DFT results

Compound & Space group & Case & Functional & Result \\
\hline
Fe6CoPt & P4/mmm & -2% uniaxial strain along [110] & GGA-PBE & density of states within about 0.2 eV of the Fermi level 0.617 states/eV per atom; spin polarisation near the Fermi level -45.64 %; largest spin moment on one atom 2.744 μB; energy relative to the unstrained cell 2.265 meV/atom; uniaxial stress, positive in tension -2.902 GPa \\
Co4HfZrSi4 & C2/m & -0.8% biaxial strain in the (001) plane & GGA-PBEsol & density of states within about 0.2 eV of the Fermi level 0.523 states/eV per atom; energy relative to the unstrained cell 2.136 meV/atom; mean in-plane stress, positive in tension -3.097 GPa \\
PbIn & R-3m & on the lattice of HgIn & r²SCAN & density of states within about 0.2 eV of the Fermi level 0.485 states/eV per atom; mean Fermi velocity 12.79 10⁵ m/s \\
InTlBi2 & P3m1 & at 6 GPa & GGA-PBEsol & density of states within about 0.2 eV of the Fermi level 0.095 states/eV per atom \\
CoNiSi4 & P4/mmm & - & GGA-PBEsol & density of states within about 0.2 eV of the Fermi level 0.178 states/eV per atom; Drude plasma energy (mean over directions) 5.668 eV; Drude plasma energy (in the basal plane) 5.792 eV; Drude plasma energy (along c) 5.412 eV; resistivity times mean free path, ρλ (mean over directions) 14.47 10⁻¹⁶ Ω m²; resistivity times mean free path, ρλ (in the basal plane) 13.95 10⁻¹⁶ Ω m² \\
TaNbN2 & C2/m & -0.8% uniaxial strain along [100] & GGA-PBE & density of states within about 0.2 eV of the Fermi level 0.358 states/eV per atom; energy relative to the unstrained cell 0.638 meV/atom; uniaxial stress, positive in tension -2.232 GPa \\
NiIrCl6 & C2 & -4.5% uniaxial strain along [100], other dimensions held & LDA & density of states within about 0.2 eV of the Fermi level 0.514 states/eV per atom; spin polarisation near the Fermi level 93.15 %; largest spin moment on one atom 0.752 μB; energy relative to the unstrained cell 11.68 meV/atom; uniaxial stress, positive in tension -4.649 GPa \\
Hf2CN & R-3m & -3% biaxial strain in the (0001) plane, other dimensions held & GGA-PBEsol & density of states within about 0.2 eV of the Fermi level 0.218 states/eV per atom; mean Fermi velocity 9.182 10⁵ m/s; mean in-plane stress, positive in tension -22.86 GPa \\